We ran r²SCAN+rVV10//rev-vdW-DF2 on the reaction HCOOH* + O* → HCOO* + OH* on Ru(0001) precovered with 5.9 O per nm² (supercell area of 1.02 nm²) (remark: not checked against measurements) and found that its reaction energy E$_{rxn}$, non-interacting separate adsorbates is -0.31 eV.
We ran r²SCAN ΔSCF on r²SCAN+rVV10 geometries on a surface O atom (bonded to Hf, and to Ta of the adsorbate; 0.1 Å below the adsorbate-free surface's top heavy atom) beside the adsorbed product of the step O-H* + TaCl5 → O-TaCl4* + HCl on amorphous HfO2 with 6.7 OH per nm² (coverage 0.84 per nm²) (remark: its lab check passed, but had no case like this; one small patch, and a learned potential made the glass; the product may have lower forms) and found that its binding energy E$_b$ of the oxygen 1s level with respect to the vacuum level of the surface without adsorbates (calibrated to one measured line) is 535.15 eV, its binding energy offset of the oxygen 1s photoemission peak from the substrate's own peak is 0.80 eV, its ΔBE_initial(O 1s) vs. substrate peak is 0.79 eV and its relaxation contribution to the O 1s chemical shift with respect to the substrate peak is 0.01 eV.
When the band of the Si-O stretch of OH bonded to Si (mixed with the motion of the slab's own bonds; one mode per cell) at the reacting site after the step O-H* + O-SiCl3* → (O)2SiCl2* + HCl (earlier: SiCl4 binds at O-H and loses Cl as HCl) on amorphous SiO$_2$ slab bearing 4.1 OH per square nanometer of surface (1.5 nm² surface cell) is calculated with rev-vdW-DF2 (remark: not checked against measurements; one small patch, and a learned potential made the glass; the product may have lower forms), the I$_{IR}$ per cell (E ⊥ surface) is 12 km/mol.
When the band of the O-H stretch of weakly hydrogen-bonded OH bonded to Zr (one mode per cell) at the reacting site after the step O-HfCl3* + H2O → O-HfCl2(OH)* + HCl (earlier: HfCl4 binds at O-H and loses Cl as HCl) on hydroxylated m-ZrO$_2$($\bar{1}$11) with 4.5 bridging OH/nm² (1.3 nm² surface cell) is calculated with DFT-PBEsol (remark: not checked against measurements; the product may have lower forms; rough, from few k-points), the I$_{IR}$ per cell (in-plane, x + y) is 96 km/mol.
We ran G₀W₀@r²SCAN + r²SCAN relaxation energies on Nb$_\text{C}$ in Si$_2$CN$_4$ (silicon carbodiimide nitride) (#41) (remark: less sure for a partly filled d or f shell; a charge may not be stable; the host's gap may be too narrow; not converged with the cell's size; not checked against measurements) and found that its E(+1/0) - E$_{VBM}$ is 3.78 eV and its E(0/−1) - E$_{VBM}$ is 3.97 eV.
When an O atom (bonded to 4 Zn; 2.44 Å from the defect) at interstitial H (charge -1; as H on metal; nearest metals Zn at 1.6 Å, Zn at 1.7 Å, Zn at 2.8 Å, Zn at 2.8 Å and Ga at 3.0 Å) in amorphous In-Ga-Zn-O (In:Ga:Zn = 2:1:3) is calculated with HSE06 on r²SCAN geometries (remark: such values missed their lab check; a learned potential made the glass; usually not the lowest form at this charge), the ¹⁷O quadrupole coupling constant (C_Q) is -2.73 MHz.
When an N vacancy near the interface of Al2SiO5 on GaN(0001) (3.5 Å into the GaN from interface 2, the N face, (000-1), of GaN against Al2SiO5, at a site bonded to 4 Ga) is calculated with TASK (remark: one site in one model; the same calculation in HSE06 missed its lab check), the thermodynamic charge-state transition energy (+1/-1) from the valence band top of GaN is 2.79 eV.
We ran B3LYP-D4/C-PCM on the third transition state in the aqueous cleavage of the In-N bond of In(OH)2(H2O)-NH2 (a cluster model of InN) by H3PO4 (3 further explicit waters, etchant at 1 mol/L, a path on which the metal first binds the new group; at this point: In-N breaks) and found that its In–N_LG distance (LG: leaving group) is 2.899 angstrom and its imaginary frequency magnitude is 164 cm-1.
When the bond-breaking step RhCl(CO)$_2$* → Rh(CO)$_2$* + Cl* on chlorine-precovered rhodium (211), 5.6 Cl nm⁻² (supercell area of 1.07 nm²) is calculated with harmonic transition-state theory on optB88-vdW//rev-vdW-DF2 (remark: the same calculation in rev-vdW-DF2 missed its lab check on clean surfaces' barriers; any barrier to entering the layer is left out; no saddle, and the path may rise further; may be too fast, as any rise to the separated fragments isn't counted), the log10 of the reactive uptake coefficient at 300 °C, excluding site blocking by the layer is 0.0.
We ran DFT (r2SCAN) on interstitial Al in zinc-blende BP (F-43m) (charge +2, 1 unpaired electron) (remark: the force constants are rough; sensitive to a small gap between the defect's levels) and found that its direction-independent on-site spring constant k of aluminum is 19.4 eV/Å².
We ran LAK on r²SCAN geometries on an O atom (bonded to 1 In and 3 Zn at 1.93 to 2.29 Å) in amorphous In-Zn oxide (In:Zn = 1:1) (defect-free, quenched sample 5) (remark: such values missed their lab check; a learned potential made the glass) and found that its ¹⁷O quadrupole coupling constant (C_Q) is -2.51 MHz.
We ran PBEsol on HSE06 geometries on the (Zn$_\text{Ga}$–Zn$_\text{Ga}$) defect complex in GaP (gallium(III) phosphide) (charge -1, spin 1/2, about C2v symmetry, nucleus: P with 4 Ga at 2.35 to 2.37 Å, 3.84 Å from the atom with the most spin, mean of 4 alike) (remark: probably depends on the cell's size; the isotropic part lacks core polarization; in a test radical the isotropic part was over 25% off the all-electron value) and found that its ³¹P isotropic hyperfine interaction a$_{iso}$ is 4.57 MHz and its anisotropic part of the ³¹P hyperfine tensor, (A∥ − a$_{iso}$)/2 is 6.89 MHz.